First-principles data

Mg4ZnCd2O7 in Cm was studied in r²SCAN+rVV10, where its calculated band gap equals 1.9 eV. Within DFT (PBE), Sc5InN6 in C2/m is found to have a calculated Eg (direct) of 1.263 eV. Within DFT (PBEsol), a thin (010)-oriented layer of ditantalum pentoxide (Ta2O5) (approximately 13 Å thick) is found to have an electron affinity χ of 4.7 eV. Within DFT-LDA, NaBaInGa2P4 in P-42m (remark: doubtful: it includes the strain energy of another functional's geometry) is found to have a mixing energy relative to NaBaIn3P4 and NaBaGa3P4 in the P-43m structure of -17.04 meV per atom. Neutral interstitial arsenic (As_i) in Al4AsP3 in P-43m (32 atoms per supercell, pure elements as reference) was studied in DFT-LDA (remark: doubtful: it includes the strain energy of another functional's geometry), where its formation enthalpy equals 3.4 eV. A 2D slab of In2SeS in R3m (2-layer) was studied in PBE+D3(BJ) (remark: doubtful), where its ionization energy equals 5.7 eV. Ga2Al2SbAs3 in Fmm2 was studied in PET-MAD-S 1.6 (machine-learned potential), where its shear modulus (VRH average) equals 36.97 GPa, its Young's modulus (Voigt–Reuss–Hill average) equals 92.72 GPa, its max. Γ phonon freq. (computed cell) equals 358.0 1/cm and its mixing energy relative to GaAlSb2 and GaAlAs2 in the P-4m2 structure equals 19.48 meV per atom. Within BLYP, CuRu3 in Pm-3m is found to have a net magnetization of 0.4 Bohr magnetons per atom. In2PN in P-4m2 was studied in DFT (r2SCAN), where its compression modulus equals 94 GPa. CaMgC4 in Cm was studied in DFT (PBE), where its effective mass of electrons equals 0.52 m0. A sheet of GeTe in Ibam (1 layer) was studied in rev-vdW-DF2, where its electron affinity χ equals 4.8 eV. In the lab, GeTe (R3m) shows an electron affinity of 4.2 eV (2e+20 carriers per cm³, from Al-Al2O3-GeTe junction, tunnelling). Within DFT (PBE), MnFe2Ni in P4/mmm (remark: doubtful) is found to have a net magnetization of 0.7 Bohr magnetons per atom. The (100) surface of lutetium nickel borocarbide (LuNi2B2C) in I4/mmm (8.7 Å slab) was studied in DFT (r2SCAN), where its WF equals 4.3 eV. A (010) film of Fe3Co (about 8 Å thick ({110} on the underlying cubic axes), with Cu for the outermost Co) was studied in DFT (r2SCAN), where its calculated band gap equals 0.0 eV. a (010)-oriented ZrTiSi2 surface in Pmn21 (13.4 Å slab) was studied in SevenNet-l3i5 (machine-learned potential), where its surface energy per unit area equals 2.2 J/m2. Within rSCAN, a neutral B interstitial in LiBC5 in Amm2 (28-atom cell, from the pure elements) (remark: doubtful: it includes the strain energy of another functional's geometry) is found to have a formation enthalpy of 4.2 eV. Within rev-vdW-DF2, 1T-chromium ditelluride is found to have a ΔEf of -0.2 eV atom⁻¹. a (100)-oriented CrGeTe2 surface in Pnnm (13.6 Å slab) was studied in DFT (PBE), where its density of states N(E) averaged over approximately EF ± 0.2 eV equals 0.265 states/eV per atom, its spin polarisation near the Fermi level equals 99.43 % and its maximum local spin moment equals 3.458 Bohr magnetons. A neutral missing oxygen atom (VO) (site 4 of 4) in LaYNb2O8 in C2 (24 atoms per supercell, pure elements as reference) was studied in DFT (PBEsol), where its formation enthalpy equals 6.2 eV. InGaAlAs3 in Cm was studied in DFT (PBE), where its lattice constant a equals 13.79 Å, its cell parameter along the b axis equals 4.159 Å, its length of lattice vector c equals 5.889 Å, its ρ equals 4.743 g/cm3, its mean nearest-neighbour distance equals 2.511 Å and its lattice parameter β (conventional cell) equals 115.2 degrees. Within DFT (r2SCAN), the (100) surface of In2AlP2As in Imm2 (8.3 Å film) is found to have an electron affinity χ of 3.8 eV. A neutral missing beryllium atom (VBe) (next to 4 Se) in CdBe4SSe4 in Imm2 (supercell of 30 atoms) was studied in DFT (PBE) (remark: doubtful: the moment doesn't fit the electron count, so bands are partly filled on this k-mesh), where its total magnetization of the cell equals 0.552 Bohr magnetons and its maximum local spin moment equals 0.167 Bohr magnetons. Within PBE+D3(BJ), a neutral Li interstitial in rhombohedral Sb2Se3 in R-3m (35-atom cell, Se-rich) (remark: doubtful) is found to have a formation enthalpy of -1.1 eV. Al2AsSb in P-4m2 was studied in PET-MAD-S 1.6 (machine-learned potential), where its V/N equals 26 Å3/atom. Within PET-OMAD-S (machine-learned potential), the (001) surface of rock-salt TaC in Fm-3m (13.3 Å film) is found to have a surface energy per unit area of 1.6 J/m2. Experiment gives TaC (phase not stated) a mean surface energy of 1.29 J/m² (1373 K). Neutral interstitial silicon (Si_i) in Si3GeSn2 in Imm2 (supercell of 30 atoms) was studied in DFT (PBE), where its maximum host-atom displacement equals 1.171 Å. Within DFT (PBE), tungsten-site niobium (NbW) in TaWMoN3 in R3 (+0.75% biaxial strain in the (0001) plane, 1/4 doping) is found to have a density of states N(E) averaged over approximately EF ± 0.4 eV of 0.473 states/eV per atom. Within DFT-LDA, cadmium metastannate (CdSnO3) in C2/m (remark: doubtful: it includes the strain energy of another functional's geometry) is found to have a ΔEf of -1.6 eV atom⁻¹. Within DFT (PBEsol), hafnium zirconate (HfZrO4) in I41/a (remark: doubtful: it includes the strain energy of another functional's geometry) is found to have a ΔEf of -3.5 eV atom⁻¹. Within optB88-vdW, a (010)-oriented Ti3CrN4 surface in C2/m (4.4 Å slab) is found to have a WF of 3.6 eV. a (110)-oriented zinc-blende gallium mononitride surface (8.0 Å slab) was studied in DFT (PBE), where its surface energy per unit area equals 1.7 J/m2. Within DFT (PBE), CdZn5Te2SSe3 in Cm (remark: doubtful: it includes the strain energy of another functional's geometry) is found to have a mixing energy relative to CdZn5S3Se3 and CdZn5Te3Se3 in the Cm structure of 7.340 meV per atom.